{"formula": "La6C2N", "sg": "C2/m", "xc": "PET-OMAD-S (machine-learned potential)", "ΔH_f [eV/atom]": -0.37}
{"formula": "Nb4ZnSi", "sg": "P4/mcc", "xc": "HSE", "remark": "doubtful: it includes the strain energy of another functional's geometry", "ΔH_f [eV/atom]": -0.35}
{"formula": "V3WAl2C2", "sg": "P3m1", "xc": "PET-OMAD-S (machine-learned potential)", "ΔH_f [eV/atom]": -0.46}
{"formula": "ordered Ba2SiTe2.5S1.5", "sg": "P1", "xc": "SCAN", "remark": "doubtful: it includes the strain energy of another functional's geometry", "ΔH_f [eV/atom]": -1.47}
{"formula": "TaAs", "sg": "Cmcm", "xc": "rVV10", "remark": "doubtful: it includes the strain energy of another functional's geometry", "ΔH_f [eV/atom]": -0.28}
{"formula": "WMo2AlN4", "sg": "P3m1", "xc": "r2SCAN+SOC", "remark": "doubtful: it includes the strain energy of another functional's geometry", "ΔH_f [eV/atom]": -0.49}
{"formula": "BiIn2GaS6", "sg": "P2_1/m", "xc": "r²SCAN", "ΔH_f [eV/atom]": -0.73}
{"formula": "TiHfTaSe6", "sg": "Cm", "case": "two-dimensional structure, layer count 1", "xc": "optB88-vdW", "remark": "doubtful: it includes the strain energy of another functional's geometry", "ΔH_f [eV/atom]": -1.05}
{"formula": "Sc2AsSe", "sg": "R-3m", "xc": "r²SCAN", "ΔH_f [eV/atom]": -1.78}
{"formula": "La2CoSi", "sg": "R3m", "xc": "SevenNet-l3i5 (machine-learned potential)", "remark": "doubtful: it relaxed to a cell whose proportions differ from the given one's by over 8%", "ΔH_f [eV/atom]": -0.52}
{"formula": "Zr4NbN4", "sg": "I4/m", "xc": "BLYP", "remark": "doubtful: it includes the strain energy of another functional's geometry", "ΔH_f [eV/atom]": -1.44}
{"formula": "Mg2HfO4", "sg": "C2/m", "xc": "WC", "ΔH_f [eV/atom]": -3.09}